monoclinic HfO2 (P21/c), Bi on Hf's site, net spin 1 μB at charge 0 and 0 μB at charge -1 by DD-r2SCAN (remark: one charge is never the lowest (negative U)) -> transition level above valence band (0/-1) 2.38 eV, transition level below conduction band (0/-1) 4.20 eV
magnesium aluminate spinel (No. 227), $\mathrm{Cr_{i}}$ defect by hybrid DFT (HSE06) (remark: a lower state may be missing; less sure for a partly filled d or f shell; the host's gap may be too narrow; this method missed its lab check) -> transition level above valence band (0/-1) 6.96 eV, transition level below conduction band (0/-1) 0.22 eV
4H-SiC (P63mc), interstitial Ir, net spin 1 μB at charge 0 and 0 μB at charge -1 by DD-r2SCAN -> transition level above valence band (0/-1) 2.14 eV, transition level below conduction band (0/-1) 1.36 eV
extra Ga atom in fluorosilicate glass (SiOF) with 7% F, ground-state site in each structural model, averaged over models by PBEsol on r2SCAN geometries (remark: not checked against measurements; the glass is a bond-switching model; inside a band) -> transition level above valence band (+3/+1) -0.26 eV
vacancy of Mo in free-standing monolayer MoS2 (2H) under 2% biaxial compression by rev-vdW-DF2 (remark: such values missed their lab check) -> transition level above valence band (-1/-2) 2.10 eV, transition level below conduction band (-1/-2) -0.29 eV, transition level relative to the vacuum level (-1/-2) -3.97 eV
ordered Hf$_{0.5}$Zr$_{0.5}$O$_2$ (No. 2), $\mathrm{F_{O}}$ defect, ordered alloy, Wyckoff 2i, site environment 1 Hf + 2 Zr + 1 O, d$_{avg}$ = 2.20 Å by DD-RSH-CAM (remark: this method missed its lab check) -> transition level above valence band (+1/0) 5.95 eV, transition level below conduction band (+1/0) 0.57 eV
Pt atom adsorbed on the surface of a freestanding 1T-HfS$_2$ monolayer by hybrid DFT (HSE06) (remark: depends on the cell's size; such values missed their lab check) -> transition level above valence band (0/-1) 2.28 eV, transition level below conduction band (0/-1) -0.10 eV, transition level relative to the vacuum level (0/-1) -4.78 eV, transition level above valence band (-1/-2) 2.70 eV, transition level below conduction band (-1/-2) -0.51 eV, transition level relative to the vacuum level (-1/-2) -4.36 eV
Sc_ad on free-standing ML 2H-WS$_2$ by r2SCAN+rVV10 (remark: such values missed their lab check) -> transition level above valence band (+2/+1) 0.07 eV, transition level below conduction band (+2/+1) 1.90 eV, transition level relative to the vacuum level (+2/+1) -5.88 eV, transition level above valence band (+1/0) 1.38 eV, transition level below conduction band (+1/0) 0.60 eV, transition level relative to the vacuum level (+1/0) -4.58 eV